First-principles data

Q: What does r2SCAN+U and HSE06 give for tetragonal Zn2VO(PO4)2 (#108) (remark: signs depend on the cell's orientation)?
A: The piezoelectric stress constant (e15) is 0.61 C m⁻², the piezoelectric stress constant (e31) is 0.00 C m⁻² and the piezoelectric stress constant (e33) is -0.20 C m⁻².

Task: estimate the r²SCAN result for chalcopyrite ZnSiP2 (#122) (remark: signs depend on the cell's orientation).
Answer: piezoelectric stress constant (e14) -0.01 C m⁻² and piezoelectric stress constant (e36) -0.10 C m⁻²